DFT results

When P on O's site in beta-Ga2O3 (C2/m) (charge 0, spin 1/2, on the O site with 3 Ga at a mean 1.91 Å, about Cs symmetry, nucleus: O with 3 Ga at 1.85 to 1.95 Å, 2.83 Å from the atom with the most spin, mean of 2 alike) is calculated with r²SCAN on HSE06 geometries (remark: this charge is never the stable one; in a test radical the isotropic part was over 25% off the all-electron value), the isotropic ¹⁷O hyperfine coupling a is -36.9 MHz and the axial ¹⁷O hyperfine coupling b (A∥ = a + 2b) is -9.40 MHz.

When nitrogen substituting for oxygen in amorphous InGaZnO₄ with a low density of 5.53 g/cm³ (threefold O site in the pristine host, with Ga at 1.86 Å, Zn at 1.96 Å and In at 2.11 Å) is calculated with HISS (remark: a learned potential made the glass; not checked against measurements, and a related check on crystals missed; one site in one model), the transition level below conduction band (+1/-1) is 1.24 eV and the transition level above valence band (+1/-1) is 2.33 eV.

When the reaction Si-N + H2 → Si-H + H-N of one molecule with one Si-N bond in Si₅₂N₅₆H₁₆ supercell representing Si-rich amorphous SiN:H with 13 at% H (at the bond giving the lowest saddle point located) is calculated with r²SCAN+rVV10 (remark: barely checked against measurements; the glass is a bond-switching model; probably about 0.2 eV too low, to judge by coupled cluster on molecules), the activation barrier (from the molecule's lowest state beside the bond) is 1.32 eV.

When wurtzite GaN with Yb on 33.3% of the cation sites (stress-free, one quasi-random Ga32Yb16N48 cell) is calculated with r²SCAN+rVV10, the volume per cation site is 25.90 Å³, the c/a ratio is 1.562 and the mean internal parameter u is 0.3887.

When a surface N atom (bonded to H and 3 Al; level with the adsorbate-free surface's top heavy atom) beside reacted HF (split into F (on Al) and H (on N)) on clean AlN(101̄0) surface (surface coverage 1.08 nm⁻²) is calculated with r²SCAN on r²SCAN+rVV10 geometries (remark: other products may be lower), the Bader charge of N (ground state) is -2.03 e and the Bader charge of N (with the core hole, counting its charge) is -1.59 e.

When the reaction SiCl3N(C(CH3)(NCH3))(CH3)* → Me-amd* + SiCl3* on Ni/Si-terminated NiSi(111) (Me-amd: N,N'-dimethylacetamidinate) is calculated with rev-vdW-DF2 (remark: not checked against measurements; a lower, chelated state may have been missed), the reaction energy (each species adsorbed separately) is -1.39 eV.

We ran HISS on a vacant Ge site near the interface between a SiO₂ layer and the underlying Si₀.₇₅Ge₀.₂₅(001) held at the in-plane lattice constant of Si (2.1 angstroms inside the Si₀.₇₅Ge₀.₂₅ from interface 1, at a site with 1 Ge and 3 Si bonds) (remark: one site in one model; the defect moves or rebonds away from this site; includes a wider rearrangement of the stack; the same calculation in HSE06 missed its lab check) and found that its transition level above valence band of Si0.75Ge0.25 (0/-2) is 1.09 eV.

We ran HSE06 on r²SCAN geometries on an O atom (bonded to 2 Ga and 1 Zn; 3.02 Å from the defect) at an O vacancy (charge 0; the missing O was bonded to 3 Ga; nearest metals Ga at 1.5 Å, Ga at 1.6 Å, Ga at 2.2 Å, Ga at 3.4 Å and Ga at 3.7 Å) in non-crystalline Ga-Zn oxide of metal composition Ga:Zn = 5:1 (remark: such values missed their lab check; a learned potential made the glass) and found that its quadrupole coupling C_Q of ¹⁷O is 4.61 MHz.

When gaseous WCl4 (name: tungsten tetrachloride) is calculated with PBE0-D3(BJ)//ωB97X-D3(BJ) (remark: the singlet is spin-contaminated, so the true gap is probably about twice this), the electronic energy of the singlet relative to the triplet is 0.33 eV.

We ran rev-vdW-DF2 on Rh(111) under a methylated silica monolayer that faces it with 4 methyl groups per Si8O12 cell (a model of a low-k dielectric) (remark: not checked against measurements; an idealized interface) and found that its work of adhesion is 0.181 J/m².

We ran HSE06//r²SCAN+rVV10 on initially bare Si0.5Ge0.5(100), with buckled dimers (p(2×2)), after adsorbing 6.5 F per nm² (surface unit cell of 1.23 nm²) (remark: a rebuilt layer, which a real surface needn't reach; one random arrangement of the alloy; r2SCAN+rVV10 missed its lab check on level shifts) and found that its highest occupied level of the slab's upper half (relative to vacuum) is -6.16 eV and its lowest unoccupied level of the slab's upper half (relative to vacuum) is -5.06 eV.

When the gas-phase ion-pair formation e⁻ + ZrCp2 → ZrCp⁺ + Cp⁻ + e⁻ is calculated with ωB97M-V//ωB97X-D3(BJ) (remark: not checked against measurements), the thermochemical threshold energy at 0 K is 8.49 eV.

When the aqueous cleavage of the Si-C bond of SiF3-CH3 (a cluster model of a low-k organosilicate) by two HF (3 further explicit waters, etchant at 1 mol/L, its parts already together, associative path) is calculated with LC-ωPBE-D3(BJ)/SMD//B3LYP-D4 (remark: this method missed its lab check; the change with temperature is unreliable), the log10 of the Eyring rate per bond in s⁻¹ (80 °C, 1 mol/L of preassociated etchant) is -9.9.

We ran ωB97M-V//ωB97X-D3(BJ) on the gas-phase dissociation PH(iPr)⁺ (rearranged) → P(iPr)⁺ (rearranged) + H (remark: not checked against measurements) and found that its dissociation energy at 0 K is 3.43 eV.

We ran rev-vdW-DF2 on an adlayer of atomic Br on Mo(111) (1.2 nm² cell) and found that its mean formation energy per adsorbate (0.8 per nm², against Br2(g)) is -2.83 eV, its mean formation energy per adsorbate (5.0 per nm², against Br2(g)) is -2.94 eV, its mean formation energy per adsorbate (5.8 per nm², against Br2(g)) is -2.94 eV, its mean formation energy per adsorbate (6.7 per nm², against Br2(g)) is -2.84 eV, its mean formation energy per adsorbate (7.5 per nm², against Br2(g)) is -2.71 eV and its mean formation energy per adsorbate (9.2 per nm², against Br2(g)) is -2.32 eV.

When a surface Rh atom (bonded to 9 Rh, and to O of the adsorbate; 0.1 Å above the adsorbate-free surface's top heavy atom) beside reacted HCOOH (split into CHO2 (on Rh) and H (on Rh)) on bare Rh(111) surface (surface coverage 1.01 nm⁻²) is calculated with RPBE ΔSCF on r²SCAN+rVV10 geometries (remark: other products may be lower), the core-level Rh 3d5/2 binding energy (from the Fermi level, calibrated to one measured line) is 307.04 eV and the core-level Rh 3d5/2 binding-energy shift (relative to the substrate's own line) is -0.18 eV.

We ran transition-state theory on optB88-vdW//r²SCAN+rVV10 on the reaction O-H* + Ru(EtCp)2 → O-Ru(EtCp)* + EtCpH (Ru(EtCp)2 = bis(ethylcyclopentadienyl)ruthenium) at a full inhibitor layer of hexamethyldisilazane (bound by SiMe3(NHSiMe3) + H* → SiC3H9* + SiC3H11N; 2.8 per nm²) on a-SiO₂ with an OH site density of 4.1 sites/nm² (1.45 nm² surface unit cell, gas-phase pressure of 10 Pa) (remark: not checked against measurements; from a constrained structure, not a true saddle; one patch of a glass that a learned potential made; the slab has a lower form; with estimated vibrations) and found that its log10 of the rate constant of the reaction from the adsorbed state in s⁻¹ (250 °C) is -40.9.

When one NH3 molecule in a-Si:H with C_H = 10 at.% (simulation cell: H₁₂Si₁₀₈) (at one cell's bottleneck, in a ring of 10 Si atoms, centred 1.32 Å from the nearest atom of the undisturbed glass, closest contact H to H 1.62 Å, at the transition state) is calculated with r²SCAN+rVV10 (remark: a learned potential made the glass; for the intact gas, which may also react with the glass; a lower path may be missing), the harmonic wavenumber of the guest with the glass held still (highest mode) is 3470 cm-1, the harmonic wavenumber of the guest with the glass held still (2nd highest mode) is 3400 cm-1, the harmonic wavenumber of the guest with the glass held still (3rd highest mode) is 3290 cm-1, the harmonic wavenumber of the guest with the glass held still (4th highest mode) is 1560 cm-1, the harmonic wavenumber of the guest with the glass held still (5th highest mode) is 1530 cm-1 and the harmonic wavenumber of the guest with the glass held still (6th highest mode) is 1110 cm-1.

We ran ωB97M-V//ωB97X-D3(BJ) on the gas-phase reaction TeO₂F₂⁻ → TeO₂F + F⁻ (remark: not checked against measurements; unsure, as CCSD(T) disagrees) and found that its dissociation energy at 0 K is 3.38 eV.

We ran r²SCAN+rVV10 on polar orthorhombic ZrO₂ whose cation sites are 6.25% La and 3.12% Ce, with 1.56% of the O sites vacant to compensate (fully relaxed at zero stress, one Zr₂₉La₂CeO₆₃ special quasirandom structure, uniform switching path that exchanges the polar and spacer layers) (remark: this method missed its lab check; real films switch at far lower fields) and found that its intrinsic coercive field from the path's steepest slope (forward) is 6.8 MV/cm and its intrinsic coercive field from the path's steepest slope (backward) is 5.2 MV/cm.

We ran PBEsol ΔSCF on r²SCAN+rVV10 geometries on a Cl atom (bonded to Al of the surface) of reacted HCl (split into Cl (on Al) and H (on O)) on bare amorphous Al2O3 (coverage 0.90 per nm²) (remark: its lab check passed, but had no case like this; one small patch, and a learned potential made the glass; other products may be lower) and found that its core-level Cl 2p3/2 binding energy (from the vacuum level of the adsorbate-free surface, calibrated to one measured line) is 204.40 eV.

When the CHF + I⁺ + 2e⁻ channel in the electron ionization of gas-phase CHFI is calculated with ωB97M-V//ωB97X-D3(BJ) (remark: not checked against measurements), the thermochemical threshold energy at 0 K is 12.31 eV.

When ordinary Al–O bond in the vicinity of the interface of amorphous Al₂O₃ on amorphous In₃GaZn₂O₈ (2.8 Å into the amorphous Al2O3 from interface 2, total charge 0, reaction: Al-O + H2O → Al-OH + H-O) is calculated with RPBE (remark: one path at one site in one model; the bonds that change differ from those named; may include a change elsewhere in the stack; not checked against measurements), the energy of the initial state relative to the neutral site alone and H2O in the gas is 0.85 eV, the energy of the transition state relative to the neutral site alone and H2O in the gas is 1.53 eV and the energy of the final state relative to the neutral site alone and H2O in the gas is 1.35 eV.

When nickel monoaluminide (Pm3̄m) (uniaxial tension along [111] superimposed on a constant hydrostatic pressure of 4 GPa, other stress components relaxed, stress and strain relative to the hydrostatic state) is calculated with r²SCAN (remark: past the first instability in r2SCAN), the true tensile stress (at 30% tensile strain) is 28.0 GPa and the true tensile stress (at 32.5% tensile strain) is 27.4 GPa.

We ran ωB97M-V//ωB97X-D3(BJ) on the gas-phase dissociation MeCN⁺ → CMe + N⁺ (parent molecule: acetonitrile) (remark: not checked against measurements) and found that its dissociation energy at 0 K is 11.87 eV.

We ran r²SCAN on antipolar orthorhombic (Pbca) ZrO2 with Ba on 3.12% of the cation sites and compensating vacancies on 1.56% of the O sites (clamped to the polar phase's (111) plane at -3% biaxial strain, in its own lowest orientation, one quasi-random Zr31BaO63 cell) (remark: not checked against measurements) and found that its energy relative to the polar Pca21 film is -30.7 meV per formula unit.

We ran DD-PBE0 on amorphous indium gallium oxide (3:1 In:Ga) with one O replaced by N (site: O, original coordination: 4 In (2.15, 2.16, 2.17, 2.21 Å)) (remark: a learned potential made the glass; not checked against measurements, and a related check on crystals missed; one site in one model; includes a lasting rearrangement of the glass) and found that its transition level below conduction band (+1/-1) is 1.39 eV and its transition level above valence band (+1/-1) is 1.56 eV.

When the aqueous cleavage of the Si-O bond of Si(CH3)2(CH2OC(O)(C(CH3)(=CH2)))-OCH3 by acid hydrolysis with H3O⁺ (associative attack at 1 molar etchant, with 3 more water molecules included explicitly) is calculated with LC-ωPBE-D3(BJ)/SMD//B3LYP-D4 (remark: this method missed its lab check; the change with temperature is unreliable), the log10 of the Eyring rate per bond in s⁻¹ (80 °C, 1 mol/L of etchant) is 2.1 and the log10 of the Eyring rate per bond in s⁻¹ (160 °C, 1 mol/L of etchant) is 2.2.

When aqueous-phase scission of the silicon–germanium bond in SiH(GeH₃)(SiH₃)-GeH₃ (a molecular model for SiGe) by the HF₂⁻ ion (3 additional explicit H₂O, etchant at 1 mol L⁻¹, alternative pathway (associative) rather than the lowest found) is calculated with PBE0-D3(BJ)/SMD//B3LYP-D4 (remark: this method missed its lab check; ωB97M-V's barriers for Ge and SiGe are far above those from measured etch rates), the Gibbs energy barrier at 25 °C (largest rise from the reactants or any minimum reached first) is 122.0 kJ/mol.

When cyclo[CH(SiH)CHCHCHCH] adsorbed on Sc/Si-terminated ScSi(010) (axes c < a < b) is calculated with r²SCAN+rVV10//rev-vdW-DF2 (remark: the same calculation in rev-vdW-DF2 missed its lab check; the program warned about an electronic state), the formation energy (against SiH4(g), CH4(g) and H2(g)) is 5.23 eV.

We ran ωB97M-V without VV10//ωB97X-D3(BJ) on gaseous GeF4(NCMe) (name: (acetonitrile)tetrafluorogermanium) (remark: not checked against measurements) and found that its mean static electronic polarizability is 8.64 Å³.

When Co(acac)2 adsorbed on Si-terminated CoSi2(111) precovered with 4.0 Si per nm² (1.49 nm² cell, acac: acetylacetonate) is calculated with r²SCAN+rVV10//rev-vdW-DF2 (remark: the same calculation in rev-vdW-DF2 missed its lab check on clean surfaces; may be bound too weakly, as this method favours another spin), the adsorption energy (negative if bound) is -2.27 eV.